* Si(100)-(2×1)-H phase with all dimers doubly occupied as H–Si–Si–H, band of the twist of CH2 bonded to C and Si (mixed with the rock of CH3 bonded to C; the lower in wavenumber of 2 such; one mode per cell) at the reacting site after the step Si-H* + Si(nPr)(OMe)3 → Si-Si(nPr)(OMe)2* + MeOH, 1.2 nm² cell: rev-vdW-DF2 (remark: the product may have lower forms) harmonic wavenumber 970 cm-1
* InGaZnO4 in P2/m, Hg on Ga's site, Ga and Zn ordered in rows, charge 0, spin 1/2, about Cs symmetry, nucleus: Hg with 5 O at 2.09 to 2.21 Å, part of the defect, 2.18 Å from the atom with the most spin: r2SCAN on HSE06 geometries (remark: the isotropic part lacks core polarization) isotropic ¹⁹⁹Hg hyperfine coupling a -1358 MHz, axial ¹⁹⁹Hg hyperfine coupling b (A∥ = a + 2b) 121 MHz
* alpha-quartz SiO2 in P3221, Al on Si's site next to interstitial H, charge -1, spin 1/2, about C1 symmetry, nucleus: O with 2 Si at 1.60 to 1.61 Å, 2.34 Å from the atom with the most spin: DD-PBE0 on HSE06 geometries (remark: this charge is never the stable one) isotropic ¹⁷O hyperfine coupling a -30.3 MHz, axial ¹⁷O hyperfine coupling b (A∥ = a + 2b) -4.07 MHz, quadrupole coupling eQVzz/h of ¹⁷O -5.71 MHz, net spin on the atom (in its Voronoi cell) 0.023 electrons
* adsorbate-free (-111) face of monoclinic-phase HfO2, band of the skeletal bend at Hf bonded to three Cl and two O (mixed with the antisymmetric Hf-O stretch of O bonded to four Hf; antisymmetric Hf-O stretch of O bonded to three Hf; the lower in wavenumber of 2 such; one mode per cell) at the reacting site after the step HfCl4 → HfCl3* + Cl*, 1.3 nm² cell: DFT (PBEsol) (remark: not checked against measurements; the product may have lower forms; less sure, as it couples to atoms that were held; rough, from few k-points) infrared intensity (per cell, summed over both in-plane directions) 430 km/mol
* Al doping on the Hf site in an amorphous HfO2 capacitor stack with Pt(111) electrodes on both sides, 3.1 Å from the electrode's outer plane at interface 1, in the amorphous HfO2, at a site bonded to 6 O, 9.9×10¹³ per cm²: DFT (PBEsol) (remark: one site in one model; only its sign was checked against measurements) shift of the electron barrier (positive if the effective work function rises) 0.14 eV
* gas-phase reaction Zr(NMe2)(OiPr)3 → Zr(OiPr)3 + NMe2: PBE0-D3(BJ) Zr-N distance to the leaving ligand in the reactant 2.043 Å, total Wiberg-Mayer bond order to the leaving ligand 0.94, relaxed force constant of the bond that breaks 290 N/m, Bader charge on the leaving ligand in the reactant -0.59 e, electronic dissociation energy to unrelaxed fragments 384 kJ/mol
* aqueous cleavage of the Si-O bond of Si(CH3)(OH)2-OSiH3 (a cluster model of a low-k organosilicate) by NH2OH (by its O), 3 further explicit waters, etchant at 1 mol/L, associative path: ωB97M-V/SMD//B3LYP-D4 (remark: this method missed its lab check) Gibbs energy barrier at 25 °C (largest rise from the reactants or any minimum reached first) 98.9 kJ/mol, log10 of the Eyring rate per bond in s⁻¹ (25 °C, 1 mol/L of etchant) -4.5, log10 of the second-order Eyring rate constant per bond in L mol⁻¹ s⁻¹ (25 °C, dilute limit) -4.5
* free pair of neutral titanium and iodine atoms, lowest electronic state found, head-on collision, by centre-of-mass energy: scalar-relativistic ωB97M-V (remark: not checked against measurements) distance of closest approach (at 1000 eV) 0.613 Å, distance of closest approach (at 3000 eV) 0.4279 Å
* polar Pca2₁ ZrO2 containing Ni on 3.12% of cation sites together with compensating O-site vacancies on 1.56% of O sites, stress-free, one quasi-random Zr31NiO63 cell, single domain, axis 1 the long one and 3 along the polarization as counted from fluorite: DFT-LDA (remark: not checked against measurements) piezoelectric constant e33 -1.57 C/m², piezoelectric constant e31 -0.99 C/m², piezoelectric constant e32 -1.55 C/m², piezoelectric constant e15 -0.14 C/m², piezoelectric constant e24 0.75 C/m²
* 16-formula-unit anatase TiO2 cell containing 2 Er_Ti and 1 oxygen vacancy (V_O), lowest arrangement found, stress-free, space group P1: r2SCAN+rVV10 (remark: not checked against measurements; the anatase cell is probably only metastable) mean bond length of Er 2.183 Å, shortest bond of Er 2.086 Å, effective coordination number of Er 5.7, largest displacement of Er from its ideal site 0.08 Å, mean bond length of Ti 1.934 Å, shortest bond of Ti 1.812 Å
* carbon-depositing step CCO* → CO* + C* on the (0001) face of ruthenium: optB88-vdW//rev-vdW-DF2 (remark: the same calculation in rev-vdW-DF2 missed its lab check) activation barrier from the adsorbed reactant 0.43 eV
* nitrogen-on-oxygen substitutional defect in amorphous indium-gallium-zinc oxide (In:Ga:Zn molar ratio of 2:2:1), at an O site originally bonded to Ga at 1.84 Å, Zn at 2.02 Å, In at 2.09 Å, Fermi level at the conduction band minimum, against ½N2 and ½O2: DD-PBE0 (remark: a learned potential made the glass; not checked against measurements, and a related check on crystals missed; a single hole may be bound too weakly; one site in one model) formation energy (charge 0) 4.57 eV
* single Cu-for-Co substitution 0.7 Å under the terminating Si plane of CoSi2(111): r2SCAN+rVV10 on rescaled rev-vdW-DF2 geometries (remark: the same calculation in rev-vdW-DF2 missed its lab check on pure metals; the thin clean slab is slightly more stable with its upper planes slid) substitution energy (Cu taken from solid Cu, Co returned to ferromagnetic solid Co) 0.70 eV, segregation energy (from the like site 3.8 Å deep, negative if this site is favored) -0.47 eV
* bare AlN(10-10), band of the antisymmetric C-H stretch of CH3 bonded to Si (the higher in wavenumber of 2 such; 2 modes per cell) at the reacting site after the step SiMe3(NMe2) → SiMe3* + NMe2*, 0.9 nm² cell: rev-vdW-DF2 (remark: not checked against measurements; the product may have lower forms) infrared intensity (per cell, field normal to the surface) 0.1 km/mol
* sp²-bonded amorphous phase of BN, one HCl molecule: PBE0-D3(BJ) on r2SCAN+rVV10 geometries (remark: not checked against measurements; the glass is a bond-switching model; for the intact gas, which may also react with the glass) solution energy at the lowest site (from the free gas, negative if bound, median over 5 cells) -0.37 eV
* gaseous PdF4, name: palladium tetrafluoride: binary-encounter-Bethe (BEB) theory on Hartree-Fock orbitals with an ωB97M-V threshold (remark: not checked against measurements; its ionization threshold is unsure; Hartree-Fock's electronic state may differ from DFT's) total electron-impact ionization cross section at 15 eV 0.0268 Å², total electron-impact ionization cross section at 20 eV 0.449 Å², total electron-impact ionization cross section at 30 eV 2.55 Å², total electron-impact ionization cross section at 50 eV 5.17 Å², total electron-impact ionization cross section at 70 eV 6.40 Å², total electron-impact ionization cross section at 100 eV 7.10 Å²
* Cu in Fm-3m, Cl bound to a monovacancy, Cl next to 12 Cu: r2SCAN meta-GGA shortest Cl-Cu distance 2.62 Å, distance of Cl from the nearest ideal Cu site (a vacated one) 0.00 Å
* ordered Hf0.5Zr0.5O2 in Pc, N_{O}-Mg_{Hf}, an ordered alloy, in its lowest form at each charge: HSE06 hybrid DFT (remark: the supercell may bias an open shell's anisotropy; not checked against measurements) transition level above the valence band top at a hydrostatic volume change of -1.5% (+3/+2) 1.278 eV, transition level above the valence band top at a hydrostatic volume change of +1.5% (+3/+2) 1.423 eV, transition level above the valence band top at -2% biaxial strain in the (001) plane (+3/+2) 1.242 eV, transition level above the valence band top at +2% biaxial strain in the (001) plane (+3/+2) 1.452 eV, transition level above the valence band top at -1% strain under uniaxial stress along [100] (+3/+2) 1.302 eV, transition level above the valence band top at +1% strain under uniaxial stress along [100] (+3/+2) 1.396 eV
* dissociation of adsorbed BHCl2 into adsorbed BCl2 and H on Rh(111): rev-vdW-DF2 (remark: not checked against measurements) reaction energy (each species adsorbed separately) -0.24 eV
* dissociative electron capture by gaseous InFBr2 to give InBr2⁻ and atomic fluorine: PBE0-D3(BJ)//ωB97X-D3(BJ) (remark: not checked against measurements) thermochemical threshold energy at 0 K 1.07 eV
* surface reaction NH3* → NH2* + H* on the Al-terminated γ-TiAl(110) surface: harmonic transition-state theory on r2SCAN+rVV10//rev-vdW-DF2 (remark: the same calculation in rev-vdW-DF2 missed its lab check on barriers; the slab's lower magnetic state isn't used) log10 of the forward rate constant in s⁻¹ (200 °C) 3.4, log10 of the forward rate constant in s⁻¹ (300 °C) 4.9, log10 of the forward rate constant in s⁻¹ (400 °C) 6.0, log10 of the backward rate constant in s⁻¹ (300 °C, per site at unit coverages) -1.0, log10 of the reaction probability per collision from the gas (300 °C) -2.1
* near-interface oxygen vacancy in a-SiO2/a-InGaZnO4, 2.2 Å into the amorphous InGaZnO4 from interface 2, total charge 0, reaction: the O vacancy + H2 → 2 H on its cations: HSE06 hybrid DFT (remark: one path at one site in one model; not checked against measurements) energy of the initial state relative to the neutral site alone and H2 in the gas 0.70 eV, energy of the transition state relative to the neutral site alone and H2 in the gas 1.60 eV
* the gas-phase reaction Si2Cl6 + HF → Si(SiCl3)FCl2 + HCl: ωB97M(2)//PBE0-D3(BJ) (remark: not checked against measurements; the barrier from the reactants' complex may be much higher) activation enthalpy at 298 K (one step, from separated reactants) 107.1 kJ/mol
* rutile SnO2, Ni_{Sn} center, neutral, 1e20 defects/cm³: r2SCAN + T-matrix and Boltzmann transport (remark: this method missed its lab check) mean phonon-defect scattering rate (1.5 THz) 0.60 ns⁻¹, mean phonon-defect scattering rate (2 THz) 1.9 ns⁻¹, mean phonon-defect scattering rate (3 THz) 21 ns⁻¹, mean phonon-defect scattering rate (4 THz) 54 ns⁻¹, mean phonon-defect scattering rate (6 THz) 84 ns⁻¹, mean phonon-defect scattering rate (8 THz) 80 ns⁻¹
* antiferrodistortive SrTiO3, Cu_{Ti} center, charge -2, spin 1/2, about C1 symmetry, nucleus: O with 1 Ti at 1.81 Å, 1 Cu at 2.10 Å and 4 Sr at 2.59 to 2.87 Å, 2.1 Å from the atom with the most spin, mean of 2 alike: HSE06 hybrid DFT (remark: some of the distortion may be the host's own) isotropic ¹⁷O hyperfine coupling a -7.25 MHz, axial ¹⁷O hyperfine coupling b (A∥ = a + 2b) -2.55 MHz, quadrupole coupling eQVzz/h of ¹⁷O -0.45 MHz, field-gradient asymmetry η 0.60, net spin on the atom (in its Voronoi cell) 0.009 electrons, net s spin on the atom (in its PAW sphere) 0.001 electrons
* gas-phase reaction ZnCl(OtBu) → ZnCl + OtBu: a collision-limit estimate on ωB97M-V//PBE0-D3(BJ) (remark: not checked against measurements; unsure, as CCSD(T) disagrees) log10 of an upper bound on the high-pressure rate constant in s⁻¹ (200 °C) -20.3, log10 of an upper bound on the high-pressure rate constant in s⁻¹ (300 °C) -13.5, log10 of an upper bound on the high-pressure rate constant in s⁻¹ (400 °C) -8.7
* monoclinic (P21/c) HfO2 with Er on 6.25% of the cation sites and compensating vacancies on 1.56% of the O sites, clamped to the polar phase's (001) plane at 0% biaxial strain, in its own lowest orientation, one quasi-random Hf30Er2O63 cell: r2SCAN+rVV10 volume per cation site 34.41 Å³, mean in-plane stress (positive if tensile) -1.1 GPa
* splitting of the Si–O bond of Si(OH)3-OB(OH)2 (a molecular model of borosilicate glass) on reaction with HF in water, 3 further explicit waters, etchant at 1 mol/L, associative path: DLPNO-CCSD(T)/CBS//B3LYP-D4 plus ωB97M-V/SMD solvation (remark: this method missed its lab check; the change with temperature is unreliable) log10 of the Eyring rate per bond in s⁻¹ (80 °C, 1 mol/L of etchant) 0.1
* HfCl4(ads) on bare monoclinic-phase ZrO2(001), coverage 0.93 per nm², intact: r2SCAN+rVV10 (remark: partly dissociated, with a bond stretched by over 18%; the surface is metastable, as it has a lower form; a bond of the surface opens) shortest bond from adsorbate Cl to surface Zr 2.63 Å, shortest bond from adsorbate Hf to surface O 1.97 Å, largest change in Hf-Cl bond length on adsorption 0.448 Å
* Br-atom loss on electron ionization of gaseous GaF2Br (products: GaF2⁺ + Br + 2 e⁻): CCSD(T)//ωB97X-D3(BJ) (remark: not checked against measurements) thermochemical threshold energy at 0 K 12.83 eV
* zinc-blende GaAs in F-43m, Sr on Ga's site, charge -1, Sr relaxed off the site, no free-carrier scattering, 1e20 defects/cm³: HSE06 (partly with r2SCAN force constants) + T-matrix and Boltzmann transport (remark: the same calculation in r2SCAN missed its lab check on dopants that give free carriers; the defect's scattering is probably a little low; from a small supercell, whose images affect the defect strongly) lattice thermal conductivity at 300 K (with only the defect's force-constant change) 18.1 W/(m K)
* Ta(C2H4)Br4/Al3Ta(110) (Al-terminated): r2SCAN+rVV10//rev-vdW-DF2 (remark: the same calculation in rev-vdW-DF2 missed its lab check) formation energy (against Ta(s), HBr(g), CH4(g) and H2(g)) -3.62 eV